PBEsol gives V2H (C222, no. 21) (in the unit cell of Ta2H) a density of states within about 0.2 eV of the Fermi energy of 0.904 states/eV per atom, an avg. Fermi velocity v_F of 2.430 10⁵ m/s, a direction-averaged Drude plasma frequency of 3.758 eV and a ρ × λ (directional average) of 10.66 10⁻¹⁶ Ω m². r2SCAN gives HfZrO4 (P-4m2, no. 115) an a-axis lattice constant of 3.582 Å, a c-axis lattice parameter of 5.200 Å, a density of 8.306 g/cc, a mean distance to the closest neighbouring atom of 2.064 Å, a shortest center-to-vertex distance in the Zr coordination polyhedron of 2.070 Å and a first-shell Zr bond distance (max.) of 2.070 Å.